Computed values

the reaction CH3CH2OH* + N(CH3)2* → HN(CH3)2* + CH3CH2O* on Mo(110) was studied in harmonic transition-state theory on rev-vdW-DF2 (remark: this method missed its lab check on barriers), where its log10 of the forward rate coefficient in s⁻¹ per surface site at 200 °C, for unit coverages of the reactants equals 7.9, its log10 of the forward rate coefficient in s⁻¹ per surface site at 300 °C, for unit coverages of the reactants equals 8.7, its log10 of the forward rate coefficient in s⁻¹ per surface site at 400 °C, for unit coverages of the reactants equals 9.3 and its log10 kb (s⁻¹ per site, unit coverages) at 300 °C equals 1.8.

Within harmonic transition-state theory on RPBE//rev-vdW-DF2, the reaction Ru(dmpd)* → Ru* + dmpd* on Ru(0001) (dmpd: 2,4-dimethylpentadienyl) (remark: the barrier may be too low, as DFT didn't follow the whole path) is found to have a decadic logarithm of the forward rate coefficient in s⁻¹ at 200 °C of 0.2, a decadic logarithm of the forward rate coefficient in s⁻¹ at 300 °C of 2.2, a decadic logarithm of the forward rate coefficient in s⁻¹ at 400 °C of 3.7 and a log10 kb (s⁻¹ per site, unit coverages) at 300 °C of 2.4.